[revPBE] hexagonal ZrWC2 (P-6m2, No. 187): density of electronic states g(E) within roughly 0.2 eV on either side of the Fermi level = 0.666 states/eV per atom, average band velocity magnitude at EF = 2.970 10⁵ m/s
[r2SCAN+rVV10] rhombohedral TiTa2NbCo8 (R3m, No. 160), -1.6% uniaxial strain along [0001]: calculated energy band gap = 0.00 eV
[rev-vdW-DF2] 1T-CrS2: unit-cell parameter a = 3.310 angstrom, cell parameter along the c axis = 5.297 angstrom, density = 3.838 g/cm³, mean nearest-neighbour distance = 2.339 angstrom, minimum first-shell distance around S = 2.339 angstrom, longest S–neighbour distance in the first coordination sphere = 2.339 angstrom
[GGA-PBE] orthorhombic HfTi3O8 (Cmmm, No. 65): formation enthalpy = -3.15 eV/atom
[r²SCAN] rhombohedral Si2CSn (R3m, No. 160), at 8 GPa: density of electronic states g(E) within roughly 0.2 eV on either side of the Fermi level = 0.227 states/eV per atom, average band velocity magnitude at EF = 11.24 10⁵ m/s
[PBE+D2] trigonal AlBN2 (P3m1, No. 156) (remark: doubtful): density of electronic states g(E) within roughly 0.4 eV on either side of the Fermi level = 0.084 states/eV per atom
[optB86b-vdW] orthorhombic RbOH (Cmcm, No. 63), +3% shear strain between [010] and [001]: electron effective mass m* = 0.44 m_0
[r²SCAN] monoclinic Cu6SeS5 (Cm, No. 8): formation enthalpy = -0.28 eV/atom
[GGA-PBEsol] monoclinic Sc2InGaY2N6 (C2, No. 5): average of the 6 shortest interatomic distances from the Y site = 2.354 angstrom
[GGA-PBEsol] AlGaAs2 (P-4m2), -1.6% biaxial strain in the (001) plane: mean atomic volume = 22.4 A^3/atom
[r²SCAN] trigonal Ga3AlSb4 (P3m1, No. 156): unit-cell parameter a = 4.334 angstrom, cell parameter along the c axis = 14.28 angstrom, density = 5.172 g/cm³, mean nearest-neighbour distance = 2.659 angstrom, minimum first-shell distance around Al = 2.661 angstrom, longest Al–neighbour distance in the first coordination sphere = 2.686 angstrom
[AM05] orthorhombic PdNi2 (Immm, No. 71), +0.75% uniaxial strain along [001]: density of electronic states g(E) within roughly 0.2 eV on either side of the Fermi level = 1.757 states/eV per atom, average band velocity magnitude at EF = 2.245 10⁵ m/s, DOS spin polarization near EF = -82.40 %, largest atomic spin magnetic moment = 0.749 μB
[rev-vdW-DF2] Cu3Pt (Pm-3m): density of electronic states g(E) within roughly 0.2 eV on either side of the Fermi level = 0.421 states/eV per atom, modulus of rigidity (Hill average) = 57.29 GPa, Hill Young's modulus EH = 155.2 GPa, elastic tensor component C11 = 219.3 GPa, elastic tensor component C12 = 157.1 GPa, elastic tensor component C44 = 86.15 GPa
[MACE-MPA-0+D3(BJ) (machine-learned potential)] tetragonal MgCu2SnTe4 (I-4, No. 82), -1% uniaxial strain along [001]: E_strain = 0.193 meV atom⁻¹, uniaxial tensile stress (negative in compression) = -0.209 GPa
[GGA-PBEsol] anatase-type ZrO2 (I4_1/amd, No. 141), -1% uniaxial strain along [001]: min. optical phonon freq. at Γ (imag. as negative) = 130.6 cm⁻¹, average ε∞ = 4.482, static refractive index n(0) averaged over directions = 2.117, Δn (ne − no) = -0.047; vs measured: unstrained ZrO2 (phase not stated): electronic permittivity 4.8 (refractive index squared), refractive index 2.2 (mean index), size of the birefringence 0.07
[WC] InGaPSb (R3m): density of electronic states g(E) within roughly 0.2 eV on either side of the Fermi level = 0.158 states/eV per atom, average band velocity magnitude at EF = 3.683 10⁵ m/s